Calculated properties

Task: estimate the RPBE//r²SCAN+rVV10 result for the etch step *CuCl + *Cl → CuCl2(g) (the Cu is an adatom, and takes Cl from the terrace) on Cu(100) at a terrace loading of 1.0 Cl/nm² (1.01 nm² surface cell) (remark: not checked against measurements; a higher saddle may lie on the way; the open-shell product is less sure).
Answer: overall barrier (largest rise from any state to a later one, desorption included) 2.21 eV

Q: What does rev-vdW-DF2 give for subsurface interstitial C under the Al-terminated RuAl(100) surface (1.4 C atoms/nm², most stable site 2.15 to 4.3 Å deep) (remark: this method missed its lab check on pure metals)?
A: The absorption energy (C taken from gaseous CH4 minus 2 H2, negative if exothermic) is 2.30 eV and the energy relative to C on the surface is -0.14 eV.